Computed values

Crystal, System, Functional, Remark, Result
the gas-phase reaction NbOF3 → NbOF2 + F, -, ωB97M(2)//PBE0-D3(BJ), not checked against measurements, bond dissociation enthalpy at 298 K 600.7 kJ/mol
the gas-phase reaction Si(NMe2)3(OPh) → Si(NMe2)3 + OPh, -, ωB97M-V//PBE0-D3(BJ), not checked against measurements, bond dissociation enthalpy at 298 K 451.1 kJ/mol; Gibbs energy of reaction at 298 K and 1 bar 389 kJ/mol; Gibbs energy of reaction at 500 K and 1 bar 344 kJ/mol; Gibbs energy of reaction at 700 K and 1 bar 300 kJ/mol
the gas-phase reaction ZnH(OiPr) → ZnH + OiPr, -, CCSD(T)//PBE0-D3(BJ), not checked against measurements, bond dissociation enthalpy at 298 K 396.4 kJ/mol
gas-phase reaction Se(OEt)2 → Se(OEt) + OEt, -, CCSD(T)//PBE0-D3(BJ), not checked against measurements, bond dissociation enthalpy at 298 K 245.7 kJ/mol
the gas-phase reaction Ga(OH)2 → Ga(OH) + OH, -, r2SCAN-D4//PBE0-D3(BJ), not checked against measurements, bond dissociation enthalpy at 298 K 225.7 kJ/mol
gas-phase reaction ScCl2(NCO) → ScCl2 + NCO, -, ωB97M(2)//PBE0-D3(BJ), not checked against measurements, bond dissociation enthalpy at 298 K 504.0 kJ/mol
gas-phase reaction GeH2(NCMe) → GeH2 + MeCN, NCMe: acetonitrile, ωB97M-V//PBE0-D3(BJ), not checked against measurements, bond dissociation enthalpy at 298 K 60.9 kJ/mol; Gibbs energy of reaction at 298 K and 1 bar 27 kJ/mol; Gibbs energy of reaction at 500 K and 1 bar 2 kJ/mol; Gibbs energy of reaction at 700 K and 1 bar -22 kJ/mol
gas-phase reaction AlCl3(NH2Me) → AlCl3 + MeNH2, -, CCSD(T)//PBE0-D3(BJ), -, bond dissociation enthalpy at 298 K 173.0 kJ/mol
the gas-phase reaction InBr3(C2H4) → InBr3 + C2H4, -, ωB97M(2)//PBE0-D3(BJ), this method missed its lab check, bond dissociation enthalpy at 298 K 48.5 kJ/mol
the gas-phase reaction MgCl(SMe) → MgCl + SMe, -, PBE0-D3(BJ), not checked against measurements, bond dissociation enthalpy at 298 K 293.6 kJ/mol; reaction entropy at 298 K and 1 bar 135 J/(mol K)
gas-phase reaction MoO2(tBu-amd)2 → MoO(tBu-amd)2 + O, "tBu-amd: N,N'-di-tert-butylacetamidinato", ωB97M(2)//PBE0-D3(BJ), not checked against measurements; the functionals disagree widely, bond dissociation enthalpy at 298 K 530.1 kJ/mol
gas-phase reaction AsH2Me → AsH2 + Me, -, ωB97M-V//PBE0-D3(BJ), -, bond dissociation enthalpy at 298 K 261.8 kJ/mol; Gibbs energy of reaction at 298 K and 1 bar 218 kJ/mol; Gibbs energy of reaction at 500 K and 1 bar 187 kJ/mol; Gibbs energy of reaction at 700 K and 1 bar 157 kJ/mol
gas-phase reaction Nb(iPr)Cl4 → NbCl4 + iPr, -, CCSD(T)//PBE0-D3(BJ), not checked against measurements, bond dissociation enthalpy at 298 K 152.1 kJ/mol
gas-phase reaction GeBr4 → GeBr3 + Br, -, r2SCAN-D4//PBE0-D3(BJ), -, bond dissociation enthalpy at 298 K 287.0 kJ/mol
gas-phase reaction La(SiH3)3 → La(SiH3)2 + SiH3, -, ωB97M-V//PBE0-D3(BJ), not checked against measurements, bond dissociation enthalpy at 298 K 225.2 kJ/mol; Gibbs energy of reaction at 298 K and 1 bar 186 kJ/mol; Gibbs energy of reaction at 500 K and 1 bar 158 kJ/mol; Gibbs energy of reaction at 700 K and 1 bar 129 kJ/mol
gas-phase reaction CdEt2 → CdEt + Et, -, ωB97M(2)//PBE0-D3(BJ), the same calculation in ωB97M-V missed its lab check, bond dissociation enthalpy at 298 K 233.4 kJ/mol
gas-phase reaction LaF3 → LaF2 + F, -, ωB97M-V//PBE0-D3(BJ), not checked against measurements, bond dissociation enthalpy at 298 K 655.9 kJ/mol; Gibbs energy of reaction at 298 K and 1 bar 617 kJ/mol; Gibbs energy of reaction at 500 K and 1 bar 590 kJ/mol; Gibbs energy of reaction at 700 K and 1 bar 563 kJ/mol
gas-phase reaction MnCp(CO)2(PMe3) → MnCp(CO)2 + PMe3, -, ωB97M-V//PBE0-D3(BJ), "this method missed its lab check; unsure, as CCSD(T) disagrees; a ground state's spin is unsure", bond dissociation enthalpy at 298 K 189.1 kJ/mol; Gibbs energy of reaction at 298 K and 1 bar 127 kJ/mol; Gibbs energy of reaction at 500 K and 1 bar 84 kJ/mol; Gibbs energy of reaction at 700 K and 1 bar 41 kJ/mol
gas-phase reaction AlHEt2 → AlEt2 + H, -, CCSD(T)//PBE0-D3(BJ), not checked against measurements, bond dissociation enthalpy at 298 K 355.1 kJ/mol
gas-phase reaction HfF4(AsH3) → HfF4 + AsH3, -, CCSD(T)//PBE0-D3(BJ), not checked against measurements, bond dissociation enthalpy at 298 K 29.9 kJ/mol
gas-phase reaction WO(OMe)4 → WO(OMe)3 + OMe, -, ωB97M-V//PBE0-D3(BJ), not checked against measurements, bond dissociation enthalpy at 298 K 354.0 kJ/mol; Gibbs energy of reaction at 298 K and 1 bar 297 kJ/mol; Gibbs energy of reaction at 500 K and 1 bar 259 kJ/mol; Gibbs energy of reaction at 700 K and 1 bar 222 kJ/mol
gas-phase reaction Ru(PhEt)(dmbd) → Ru(PhEt) + dmbd, "PhEt: ethylbenzene, dmbd: 2,3-dimethylbutadiene", ωB97M(2)//PBE0-D3(BJ), not checked against measurements; far from the other functionals, bond dissociation enthalpy at 298 K 407.7 kJ/mol
the gas-phase reaction V(OSiMe3)4 → V(OSiMe3)3 + OSiMe3, -, PBE0-D3(BJ), not checked against measurements, bond dissociation enthalpy at 298 K 396.2 kJ/mol; reaction entropy at 298 K and 1 bar 224 J/(mol K)
gas-phase reaction BMe2(vinyl) → BMe2 + vinyl, -, ωB97M-V//PBE0-D3(BJ), not checked against measurements, bond dissociation enthalpy at 298 K 481.4 kJ/mol; Gibbs energy of reaction at 298 K and 1 bar 427 kJ/mol; Gibbs energy of reaction at 500 K and 1 bar 389 kJ/mol; Gibbs energy of reaction at 700 K and 1 bar 351 kJ/mol
gas-phase reaction Mo(C4H6)(CO)4 → Mo(C4H6)(CO)3 + CO, C4H6: butadiene, CCSD(T)//PBE0-D3(BJ), -, bond dissociation enthalpy at 298 K 127.4 kJ/mol
the gas-phase reaction Ti(SiH3)Cl3 → TiCl3 + SiH3, -, ωB97M(2)//PBE0-D3(BJ), not checked against measurements, bond dissociation enthalpy at 298 K 171.8 kJ/mol
the gas-phase reaction AlMe2(iBu) → AlMe2 + iBu, -, ωB97M(2)//PBE0-D3(BJ), not checked against measurements, bond dissociation enthalpy at 298 K 335.0 kJ/mol
gas-phase reaction Co(CO)2(NO)(OH2) → Co(CO)(NO)(OH2) + CO, -, r2SCAN-D4//PBE0-D3(BJ), this method missed its lab check; the functionals disagree widely, bond dissociation enthalpy at 298 K 159.1 kJ/mol
gas-phase reaction LuH3 → LuH2 + H, -, ωB97M-V//PBE0-D3(BJ), not checked against measurements, bond dissociation enthalpy at 298 K 307.1 kJ/mol; Gibbs energy of reaction at 298 K and 1 bar 275 kJ/mol; Gibbs energy of reaction at 500 K and 1 bar 253 kJ/mol; Gibbs energy of reaction at 700 K and 1 bar 231 kJ/mol
gas-phase reaction WMeCl5 → WCl5 + Me, -, ωB97M(2)//PBE0-D3(BJ), spin-orbit coupling is treated only roughly, bond dissociation enthalpy at 298 K 104.6 kJ/mol
gas-phase reaction RuCpI(CO)2 → RuCpI(CO) + CO, -, r2SCAN-D4//PBE0-D3(BJ), this method missed its lab check, bond dissociation enthalpy at 298 K 190.8 kJ/mol
the gas-phase reaction ZrCpF3 → ZrCpF2 + F, -, ωB97M-V//PBE0-D3(BJ), not checked against measurements, bond dissociation enthalpy at 298 K 625.2 kJ/mol; Gibbs energy of reaction at 298 K and 1 bar 577 kJ/mol; Gibbs energy of reaction at 500 K and 1 bar 545 kJ/mol; Gibbs energy of reaction at 700 K and 1 bar 514 kJ/mol